r2SCAN + T-matrix and Boltzmann transport run on 3C-silicon carbide [F-43m], Zn incorporated on the C sublattice, +4 charge state, Zn relaxes to an interstitial-like position next to the vacated site, phonon scattering by free carriers not included (remark: this method missed its lab check on dopants that give free carriers; the defect's scattering is probably a little low; may not be converged in the phonon mesh) finished: critical defect density n_c for a 10% loss of lattice thermal conductivity (LTC) at room temperature = 1.7e+18 cm^-3, critical defect density n_c for a 50% loss of lattice thermal conductivity (LTC) at room temperature = 3.5e+19 cm^-3